Computed values

| compound | space group | case | method | remark | result |
|---|---|---|---|---|---|
| tetragonal titanium aluminide (TiAl) | P4/mmm, No. 123 | freestanding (110) thin film (t = 1.83 nm), 13 atomic layers thick, Al-terminated on both sides, indices refer to the four-atom unit cell | RPBE on rescaled r²SCAN geometries | functionals differ widely on its moments | maximum magnetic moment per atomic site 0.00 Bohr magnetons |
| ScAl | Pm-3m | free-standing 1.36 nm diameter [110] nanowire, 36 atoms per repeat, as Al18Sc18 | RPBE on rescaled r²SCAN geometries | functionals differ widely on its moments | maximum magnetic moment per atomic site 0.30 Bohr magnetons; minimum local magnetic moment (negative if antiparallel to the largest) -0.28 Bohr magnetons; net total of the atom-resolved magnetic moments (36-atom cell) 0.25 Bohr magnetons |
| hexagonal aluminum nitride (AlN) | P6<sub>3</sub>mc, No. 186 | (10-10) cleavage through a layer of interstitial Fe, wurtzite-type, 1 Fe per 4 planar primitive cells (1.62 at./nm²), electrically neutral cell, fracture through the 1.79 Å gap between atomic planes, Al and N in the outermost layer of each face | DFT-r2SCAN | - | largest site magnetic moment with the two halves pulled rigidly apart by 0.25 Å 1.87 Bohr magnetons; largest site magnetic moment with the two halves pulled rigidly apart by 0.45 Å 1.91 Bohr magnetons; largest site magnetic moment with the two halves pulled rigidly apart by 0.65 Å 1.98 Bohr magnetons; largest site magnetic moment with the two halves pulled rigidly apart by 0.9 Å 2.11 Bohr magnetons; largest site magnetic moment with the two halves pulled rigidly apart by 1.4 Å 2.30 Bohr magnetons; largest site magnetic moment with the two halves pulled rigidly apart by 2.2 Å 3.00 Bohr magnetons |
| tetragonal tantalum phosphide (TaP) | I4<sub>1</sub>md, No. 109 | freestanding [110]-oriented nanowire, 1.57 nm in diameter,, wire stoichiometry Ta<sub>29</sub>P<sub>29</sub>, 58 atoms in the 1D unit cell | PBEsol on rescaled r²SCAN geometries | partly reconstructed from the ideal cut | maximum magnetic moment per atomic site 0.32 Bohr magnetons; minimum local magnetic moment (negative if antiparallel to the largest) -0.01 Bohr magnetons; net total of the atom-resolved magnetic moments (58-atom cell) 0.95 Bohr magnetons |
| Co | P63/mmc | free-standing 1.19 nm thick (0001) film, 6 atomic layers, with 9.6 N atoms/nm² adsorbed in an ordered layer on the top face | RPBE on rescaled PBEsol geometries | - | maximum magnetic moment per atomic site 1.76 Bohr magnetons; minimum local magnetic moment (negative if antiparallel to the largest) -0.04 Bohr magnetons; net total of the atom-resolved magnetic moments (13-atom cell) 18.61 Bohr magnetons |
| hexagonal IrAl<sub>3</sub> | P6<sub>3</sub>/mmc, No. 194 | freestanding (0001) thin film (t = 1.93 nm), atomic layers: 15, termination: Al on both faces, as-cut spacing to next Al/Ir layer: 1.32 Å | DFT-r2SCAN | magnetic here, unlike the bulk, perhaps spuriously | maximum magnetic moment per atomic site 0.12 Bohr magnetons; minimum local magnetic moment (negative if antiparallel to the largest) 0.00 Bohr magnetons; net total of the atom-resolved magnetic moments (20-atom cell) 0.52 Bohr magnetons |
| orthorhombic hafnium disilicide (HfSi<sub>2</sub>) | Cmcm, No. 63 | freestanding [100]-oriented nanowire, 0.47 nm in diameter,, wire stoichiometry HfSi<sub>3</sub>, 4 atoms in the 1D unit cell | RPBE on rescaled r²SCAN geometries | - | maximum magnetic moment per atomic site 0.37 Bohr magnetons; minimum local magnetic moment (negative if antiparallel to the largest) 0.03 Bohr magnetons; net total of the atom-resolved magnetic moments (4-atom cell) 0.46 Bohr magnetons |
| Mn substituting for Cu at the Σ5 (210)[001] symmetric tilt grain boundary in fcc Cu | - | one Mn atom per 0.14 nm² of boundary, pulled along its normal at 0 K with the lateral lattice held, 30-site bicrystal 3.6 Å across at its narrowest with boundaries 12 Å apart | DFT-r2SCAN | - | largest atomic magnetic moment (at the highest normal stress) 4.4 μB |
| tetragonal ditungsten nitride (W<sub>2</sub>N) | I4<sub>1</sub>/amd, No. 141 | freestanding (101) thin film (t = 1.13 nm), thickness 18 atomic layers, W outermost on both faces, cuts 0.94 Å above the N/W layer beneath | RPBE on rescaled r²SCAN geometries | functionals differ widely on its moments | maximum magnetic moment per atomic site 0.25 Bohr magnetons; minimum local magnetic moment (negative if antiparallel to the largest) -0.02 Bohr magnetons; net total of the atom-resolved magnetic moments (18-atom cell) 0.54 Bohr magnetons |
| cubic AlOs | Pm-3m, No. 221 | freestanding (110) thin film (t = 0.21 nm), 1-atom-thick layer | RPBE on rescaled r²SCAN geometries | the relaxation wasn't fully converged | maximum magnetic moment per atomic site 1.33 Bohr magnetons; minimum local magnetic moment (negative if antiparallel to the largest) -0.02 Bohr magnetons; net total of the atom-resolved magnetic moments (2-atom cell) 1.31 Bohr magnetons |
| CoSi | P213 | free-standing 0.62 nm thick (110) film, 12 atomic layers, both faces Si-terminated and cut 0.58 Å above the next Co/Si layer, with 3.7 O atoms/nm² adsorbed in an ordered layer on the top face | DFT-r2SCAN | magnetic here, unlike the bulk, perhaps spuriously; functionals differ widely on its moments | maximum magnetic moment per atomic site 1.06 Bohr magnetons; minimum local magnetic moment (negative if antiparallel to the largest) -0.03 Bohr magnetons; net total of the atom-resolved magnetic moments (17-atom cell) 4.42 Bohr magnetons |
| tetragonal Al<sub>3</sub>Os<sub>2</sub> | I4/mmm, No. 139 | freestanding [110]-oriented nanowire, 0.63 nm in diameter,, wire stoichiometry Al<sub>6</sub>Os<sub>4</sub>, 10 atoms in the 1D unit cell | RPBE on rescaled r²SCAN geometries | functionals differ widely on its moments | maximum magnetic moment per atomic site 0.00 Bohr magnetons |
| cubic potassium tantalate (KTaO<sub>3</sub>) | Pm-3m, No. 221 | (100) cleavage, cubic perovskite, cut between planes 2.00 Å apart, K–O-terminated on one side and Ta–O-terminated on the other | DFT-r2SCAN | - | largest site magnetic moment with the two halves pulled rigidly apart by 1.9 Å 0.14 Bohr magnetons; largest site magnetic moment with the two halves pulled rigidly apart by 2.6 Å 0.20 Bohr magnetons; largest site magnetic moment with the two halves pulled rigidly apart by 3.6 Å 0.22 Bohr magnetons |
| tetragonal Al<sub>3</sub>Ru<sub>2</sub> | I4/mmm, No. 139 | freestanding [100]-oriented nanowire, 0.47 nm in diameter,, wire stoichiometry Al<sub>2</sub>Ru<sub>2</sub>, 4 atoms in the 1D unit cell | RPBE on rescaled r²SCAN geometries | functionals differ widely on its moments | maximum magnetic moment per atomic site 0.40 Bohr magnetons; minimum local magnetic moment (negative if antiparallel to the largest) -0.01 Bohr magnetons; net total of the atom-resolved magnetic moments (4-atom cell) 0.78 Bohr magnetons |
| tetragonal molybdenum disilicide (MoSi<sub>2</sub>) | I4/mmm, No. 139 | freestanding (101) thin film (t = 0.59 nm), 6 atomic planes, both surfaces ending in Si 0.99 Å above the adjacent Mo plane as cut, ordered N overlayer adsorbed on the upper surface at a coverage of 7.4 atoms nm⁻² | DFT-r2SCAN | partly reconstructed from the ideal cut; magnetic here, unlike the bulk, perhaps spuriously; functionals differ widely on its moments | maximum magnetic moment per atomic site 0.24 Bohr magnetons; minimum local magnetic moment (negative if antiparallel to the largest) -0.01 Bohr magnetons; net total of the atom-resolved magnetic moments (7-atom cell) 0.25 Bohr magnetons |
| hexagonal molybdenum phosphide (MoP) | P-6m2, No. 187 | freestanding (11-20) thin film (t = 1.13 nm), thickness: 7 atomic layers, adsorbate: O (ordered, top side only), coverage: 5.6 atoms/nm² | DFT-r2SCAN | magnetic here, unlike the bulk, perhaps spuriously; functionals differ widely on its moments | maximum magnetic moment per atomic site 1.30 Bohr magnetons; minimum local magnetic moment (negative if antiparallel to the largest) -0.03 Bohr magnetons; net total of the atom-resolved magnetic moments (15-atom cell) 1.36 Bohr magnetons |
| TaN | P-6m2 | cleavage through a sheet of Si on Ta sites in the (10-10) plane, WC-type structure, 2.95 Si per nm² or 1 per 4 primitive cells of the plane, neutral cell, cut between atomic planes 1.70 Å apart, with N outermost on one side and Ta on the other | DFT-r2SCAN | r2SCAN probably overstates the clean faces' magnetism | largest site magnetic moment with the two halves pulled rigidly apart by 0.9 Å 0.19 Bohr magnetons; largest site magnetic moment with the two halves pulled rigidly apart by 1.4 Å 0.67 Bohr magnetons; largest site magnetic moment with the two halves pulled rigidly apart by 2.2 Å 0.51 Bohr magnetons; max. atomic magnetic moment (rigid cleavage, fully separated) 0.42 Bohr magnetons |
| Ga2O3 | C2/m | cleavage on the (101) plane, β-gallia-type structure, axes b < c < a, β = 104°, a corrugated cut whose sides interlock by 1.27 Å, with Ga outermost on both sides | DFT-r2SCAN | this cut was chosen for its relaxed work, and a flat one may break fewer bonds | largest site magnetic moment with the two halves pulled rigidly apart by 2.6 Å 0.25 Bohr magnetons; largest site magnetic moment with the two halves pulled rigidly apart by 3.6 Å 0.30 Bohr magnetons; max. atomic magnetic moment (rigid cleavage, fully separated) 0.32 Bohr magnetons |
| orthorhombic nickel monosilicide (NiSi) | Pnma, No. 62 | freestanding (100) thin film (t = 1.28 nm), 20 atomic planes, both surfaces ending in Si 0.87 Å above the adjacent Ni plane as cut, ordered N overlayer adsorbed on the upper surface at a coverage of 5.4 atoms nm⁻² | RPBE on rescaled r²SCAN geometries | partly reconstructed from the ideal cut; functionals differ widely on its moments | maximum magnetic moment per atomic site 0.00 Bohr magnetons |
| tetragonal niobium phosphide (NbP) | I4<sub>1</sub>md, No. 109 | freestanding [110]-oriented nanowire, 1.58 nm in diameter,, wire stoichiometry Nb<sub>29</sub>P<sub>29</sub>, 58 atoms in the 1D unit cell | PBEsol on rescaled r²SCAN geometries | partly reconstructed from the ideal cut; functionals differ widely on its moments | maximum magnetic moment per atomic site 0.52 Bohr magnetons; minimum local magnetic moment (negative if antiparallel to the largest) -0.02 Bohr magnetons; net total of the atom-resolved magnetic moments (58-atom cell) 1.55 Bohr magnetons |